Computed values

Re2Be in I4/mcm, (312) surface by r2SCAN -> work function φ 4.86 eV
(110)-oriented TiMoN2 surface in P4/mmm by r2SCAN -> work function φ 3.38 eV
Hf2NiAl3 in R-3m, (11-23) surface by r2SCAN -> work function φ 4.10 eV
Nb5Cu4Si4 in I4/m, (110) surface by r2SCAN -> work function φ 4.22 eV